First-principles data

[G₀W₀@r²SCAN] Zr₂NiAs₂ (P6₃/mmc, #194): inelastic lifetime τ of 2 eV electrons in the G0W0 approximation = 8.9 fs, G0W0 electron inelastic mean free path at 2 eV = 3.0 nm, G0W0 electron inelastic mean free path at 5 eV = 0.78 nm, τh at 2 eV (G₀W₀) = 12.5 fs, G0W0 hole inelastic mean free path at 2 eV = 2.3 nm
[r²SCAN] Zr₄GeC₃ (P6₃/mmc, #194): compression modulus = 183 GPa
[PBEsol, with independent particles] Ca2InGe2 (P4/mbm), gap: HSE06, wavelength: 365, period: 100, width: 30, height: 150: real part of the film's complex refractive index at 365 nm = 2.04, 365 nm k value of the film = 2.93
[r²SCAN] Cu₂MoO₅ (C2/m, #12), (101̄) surface plane: valence band maximum below the vacuum level = 6.7 eV
[Boltzmann equation in r²SCAN] gallium tantalate (C2/m, #12): off-diagonal share of the lattice thermal conductivity at room temperature from r2SCAN Boltzmann transport = 4.70 %, κL,max/κL,min at room temperature (r2SCAN, BTE) = 1.63, minimum over directions of the lattice thermal conductivity κl at room temperature from r2SCAN Boltzmann transport = 7.09 W/mK, mean relative phonon linewidth at room temperature (BTE, r2SCAN) = 2.32 %, average lattice thermal conductivity at room temperature (r2SCAN) = 9.02 W/mK
[Boltzmann equation in r²SCAN, with N's mass set to 56] La(CN₂)Br (P2₁/m, #11), temperature: 300, mass of: N, mass: 56.0: orientation-averaged phonon thermal conductivity at room temperature from the Boltzmann transport equation using r²SCAN and a modified mass for one element = 3.30 W/mK, phonon thermal conductivity κph in the highest-κ direction at room temperature, from the Boltzmann equation with r2SCAN and a modified mass for one element = 3.63 W/mK, lattice thermal conductivity along the least conductive direction at room temperature (BTE, r2SCAN, one element's atomic mass modified) = 2.64 W/mK, ratio of κph along the most conductive direction to that along the least conductive at room temperature with one element assigned a different mass (Boltzmann transport, r²SCAN meta-GGA) = 1.38, r2SCAN BTE isotope-pure κph at room temperature, averaged over directions, with one element assigned a different mass = 3.31 W/mK, r²SCAN BTE mode-averaged phonon linewidth normalized by frequency at room temperature with mass substitution on one element = 1.23 %
[r²SCAN+rVV10] Ta6Fe7 (R-3m): maximum local magnetic moment = 2.56 μ_B, magnetization = 0.00 T, absolute DOS spin polarization at EF = 0.00 %, energy of the lowest non-ferromagnetic order relative to the ferromagnetic state = -15 meV per magnetic atom
[r²SCAN] Sc₆Ru₅Ag (P3̄m1, #164): r2SCAN resistivity of a square wire of width 8 nm at room temperature = 20.9 μΩ-cm